Calculated properties

crystal; symmetry; case; method; remark; lowest eigenvalue of the saddle-point elastic dipole tensor relative to the orientation-averaged ground state (positive for lattice expansion) [eV]; intermediate principal component of the activation elastic dipole, saddle point minus orientation-averaged ground state (positive if it expands the crystal) [eV]; largest eigenvalue of ΔPij = Pij(saddle) − ⟨Pij(ground state)⟩ averaged over orientations (positive for lattice expansion) [eV]
cubic ZnS; -; Au(i) migration, path: the lowest for long-range travel, charge +1; PBEsol; not checked against measurements; -6.1; -3.3; 2.1
GaAs; -; Mn(i) migration, path: the lowest for long-range travel, charge +1; HSE06; "a rival form or path lies close; the same calculation in r2SCAN missed its lab check"; -2.1; 1.6; 3.4
GaP; -; vacancy-assisted diffusion of substitutional zinc on gallium sites, path: the lowest for long-range travel, charge -4; PBEsol; "the pair may not be bound; a rival form or path lies close; not checked against measurements"; -3.3; -0.3; 5.0
cubic Y2O3; Ia-3; F migration by the vacancy mechanism, path: the lowest for long-range travel, on O's site, paired with a vacancy of O, charge +3; PBEsol; "the pair may not be bound; a rival form or path lies close; not checked against measurements"; -2.0; 3.3; 6.4
CuAu-type GaInAs2; -; Ca(i) migration, an ordered alloy, path: the lowest for long-range travel within one plane, charge +2; PBEsol; "a rival form or path lies close; not checked against measurements"; -4.2; 5.2; 6.6
cubic BAs; -; Cr(i) migration, path: the lowest for long-range travel, charge +1; PBEsol; not checked against measurements; -2.0; 8.2; 8.2
zircon-type HfSiO4; -; Au(i) migration, path: the lowest for long-range travel along one line, charge -1; PBEsol; "a rival form or path lies close; not checked against measurements"; -3.2; 0.6; 1.8
ZrSiO4; I41/amd, #141; Be(i) migration, path: the lowest for long-range travel along one line, charge +2; PBEsol; not checked against measurements; -2.4; 0.5; 3.6
BN; F-43m; Ag migration by the interstitial mechanism, path: the lowest for long-range travel, charge 0; r2SCAN; not checked against measurements; -28.0; -1.6; 29.9